Simulation summary

I⁺ fragment ion production via e⁻ + SnBr₃I → SnBr₃ + I⁺ + 2e⁻ in the gas phase by ωB97M-V//ωB97X-D3(BJ) (remark: not checked against measurements) → 0 K thermochemical threshold energy 12.59 eV
gas-phase dissociative electron attachment e⁻ + Nb(NtBu)Br → Nb(NtBu)⁻ + Br by PBE0-D3(BJ)//ωB97X-D3(BJ) (remark: not checked against measurements) → 0 K thermochemical threshold energy 3.33 eV
the gas-phase dissociative electron attachment e⁻ + MoCl(NMe2) → Mo(NMe2)⁻ + Cl by PBE0-D3(BJ)//ωB97X-D3(BJ) (remark: not checked against measurements) → 0 K thermochemical threshold energy 4.15 eV
gas-phase negative ion formation via e⁻ + IrHF₂ → IrF₂ + H⁻ by r²SCAN-D4//ωB97X-D3(BJ) (remark: not checked against measurements) → 0 K thermochemical threshold energy 2.48 eV
reaction GeCl₃(NiPr₂)(g) + e⁻ → GeCl₂(NiPr₂)⁺(g) + Cl(g) + 2e⁻ by PBE0-D3(BJ)//ωB97X-D3(BJ) (remark: not checked against measurements) → 0 K thermochemical threshold energy 10.79 eV
gas-phase dissociative electron attachment e⁻ + Sb(NMe2)2 → Sb(NMe2) + NMe2⁻ by r²SCAN-D4//ωB97X-D3(BJ) (remark: not checked against measurements; a ground state's spin is unsure) → 0 K thermochemical threshold energy 1.49 eV
gas-phase dissociative ionization e⁻ + YH(NHMe)2 → YH(NHMe) + NHMe⁺ (rearranged) + 2 e⁻ by r²SCAN-D4//ωB97X-D3(BJ) (remark: not checked against measurements) → 0 K thermochemical threshold energy 9.91 eV
gas-phase dissociative ionization e⁻ + MoCp(CO)3 → MoCp(CO)2⁺ + CO + 2 e⁻ by r²SCAN-D4//ωB97X-D3(BJ) (remark: not checked against measurements; a ground state's spin is unsure) → 0 K thermochemical threshold energy 9.31 eV
gas-phase ion-pair formation e⁻ + Ge(CH2tBu)Cl3 → GeCl3⁻ + CH2tBu⁺ (rearranged) + e⁻ by r²SCAN-D4//ωB97X-D3(BJ) (remark: not checked against measurements) → 0 K thermochemical threshold energy 5.72 eV
gas-phase DEA channel AsH(CF₃) + e⁻ → AsH + CF₃⁻ by ωB97M-V//ωB97X-D3(BJ) (remark: not checked against measurements) → 0 K thermochemical threshold energy 0.74 eV
gas-phase dissociative electron attachment e⁻ + Mo(O)EtCl → MoEtCl⁻ (rearranged) + O by CCSD(T)//ωB97X-D3(BJ) (remark: not checked against measurements; a large triples correction; a ground state's spin is unsure) → 0 K thermochemical threshold energy 5.36 eV
the gas-phase dissociative ionization e⁻ + RhCp(chd) → RhCp + chd⁺ + 2 e⁻, chd: 1,3-cyclohexadiene by B2GP-PLYP-D3(BJ)//ωB97X-D3(BJ) (remark: not checked against measurements) → 0 K thermochemical threshold energy 11.89 eV
gas-phase ion-pair formation e⁻ + IrMe(CO) → Ir(CO)⁺ + CH3⁻ + e⁻ by ωB97M-V//ωB97X-D3(BJ) (remark: not checked against measurements; unsure, as CCSD(T) disagrees; includes a large, rough spin-orbit shift) → 0 K thermochemical threshold energy 10.60 eV
the gas-phase dissociative electron attachment e⁻ + TiI2 → TiI + I⁻ by r²SCAN-D4//ωB97X-D3(BJ) (remark: not checked against measurements) → 0 K thermochemical threshold energy 0.56 eV
gas-phase ion-pair formation e⁻ + Ru(allyl)Br → RuBr⁻ + allyl⁺ + e⁻ by B2GP-PLYP-D3(BJ)//ωB97X-D3(BJ) (remark: not checked against measurements) → 0 K thermochemical threshold energy 9.79 eV
gas-phase ion-pair formation e⁻ + Ti(NMe2)2(OH)2 → Ti(NMe2)2(OH)⁺ + OH⁻ + e⁻ by B2GP-PLYP-D3(BJ)//ωB97X-D3(BJ) (remark: not checked against measurements) → 0 K thermochemical threshold energy 8.98 eV
the gas-phase ion-pair formation e⁻ + HfCl(NH2)2 → HfCl(NH2)⁺ + NH2⁻ + e⁻ by PBE0-D3(BJ)//ωB97X-D3(BJ) (remark: not checked against measurements) → 0 K thermochemical threshold energy 10.69 eV
the gas-phase dissociative electron attachment e⁻ + IrCl2Br2 → IrCl2Br + Br⁻ by ωB97M-V//ωB97X-D3(BJ) (remark: not checked against measurements; a ground state's spin is unsure) → 0 K thermochemical threshold energy -1.65 eV
gas-phase dissociative ionization e⁻ + Ga(OiPr) → Ga + OiPr⁺ (rearranged) + 2 e⁻ by ωB97M-V//ωB97X-D3(BJ) (remark: not checked against measurements) → 0 K thermochemical threshold energy 9.66 eV
gas-phase dissociative ionization e⁻ + SnMe2F → SnMeF⁺ + CH3 + 2 e⁻ by B2GP-PLYP-D3(BJ)//ωB97X-D3(BJ) (remark: not checked against measurements) → 0 K thermochemical threshold energy 9.86 eV
gas-phase dissociative ionization e⁻ + IrMe(CO)2 → Ir(CO)2⁺ + CH3 + 2 e⁻ by PBE0-D3(BJ)//ωB97X-D3(BJ) (remark: not checked against measurements; a ground state's spin is unsure) → 0 K thermochemical threshold energy 10.84 eV
gas-phase ion-pair formation e⁻ + AlBr3(thf) → AlBr2(thf)⁺ + Br⁻ + e⁻, thf: tetrahydrofuran by B2GP-PLYP-D3(BJ)//ωB97X-D3(BJ) (remark: not checked against measurements) → 0 K thermochemical threshold energy 6.89 eV
the gas-phase dissociative ionization e⁻ + IrH3 → IrH2 + H⁺ + 2 e⁻ by ωB97M-V//ωB97X-D3(BJ) (remark: not checked against measurements) → 0 K thermochemical threshold energy 16.56 eV
the gas-phase dissociative electron attachment e⁻ + ReO3Br → ReO3⁻ + Br by r²SCAN-D4//ωB97X-D3(BJ) (remark: not checked against measurements) → 0 K thermochemical threshold energy 0.58 eV
the gas-phase dissociative electron attachment e⁻ + Ge(OH)(dmap) → Ge(dmap) + OH⁻, dmap: 1-dimethylamino-2-propoxo by B2GP-PLYP-D3(BJ)//ωB97X-D3(BJ) (remark: not checked against measurements) → 0 K thermochemical threshold energy 2.66 eV
F⁻ formation from gaseous TiF₂(OH)₂ by electron-induced ion-pair dissociation, leaving TiF(OH)₂⁺ by CCSD(T)//ωB97X-D3(BJ) (remark: not checked against measurements) → 0 K thermochemical threshold energy 10.41 eV
gas-phase dissociative electron attachment e⁻ + Zn(OtBu)2 → Zn(OtBu)⁻ + OtBu by r²SCAN-D4//ωB97X-D3(BJ) (remark: not checked against measurements) → 0 K thermochemical threshold energy 1.93 eV
reaction TaF₅(NH₃)(g) + e⁻ → TaF₄(NH₃)⁺(g) + F(g) + 2e⁻ by ωB97M-V//ωB97X-D3(BJ) (remark: not checked against measurements) → 0 K thermochemical threshold energy 12.77 eV
H⁺ fragment ion production via e⁻ + GeH₃I → GeH₂I + H⁺ + 2e⁻ in the gas phase by CCSD(T)//ωB97X-D3(BJ) (remark: not checked against measurements) → 0 K thermochemical threshold energy 17.07 eV
the gas-phase ion-pair formation e⁻ + SnMe2Et → SnMe2⁻ + C2H5⁺ + e⁻ by CCSD(T)//ωB97X-D3(BJ) (remark: not checked against measurements) → 0 K thermochemical threshold energy 8.82 eV
Br⁺ fragment ion production via e⁻ + NClBr → NCl + Br⁺ + 2e⁻ in the gas phase by CCSD(T)//ωB97X-D3(BJ) (remark: not checked against measurements) → 0 K thermochemical threshold energy 13.08 eV
formation of the SiH₃⁺/SH⁻ ion pair in electron collisions with free SiH₃(SH) molecules by PBE0-D3(BJ)//ωB97X-D3(BJ) (remark: not checked against measurements) → 0 K thermochemical threshold energy 9.67 eV